Computed values

At the r2SCAN meta-GGA level, MgCd4O5 in I4/m shows an enthalpy of formation of -1.55 eV per atom. According to HSEsol, BaGe2O5 in Cmce has an enthalpy of formation of -2.20 eV per atom. At the r2SCAN meta-GGA level, Ti6AlSn in P-6m2 shows an enthalpy of formation of -0.30 eV per atom. According to r2SCAN meta-GGA, Ca3Co2O7 in Cmc21 has an enthalpy of formation of -2.18 eV per atom. At the r2SCAN meta-GGA level, Ta3Ga2 in P4132 shows an enthalpy of formation of -0.22 eV per atom. At the HSE06 hybrid DFT level, mercuric molybdate in I41/a shows an enthalpy of formation of -1.36 eV per atom. According to r2SCAN meta-GGA, Mo2AlGe3 in P1 has an enthalpy of formation of -0.19 eV per atom. At the r2SCAN meta-GGA level, YHgIn in P63mc shows an enthalpy of formation of -0.62 eV per atom.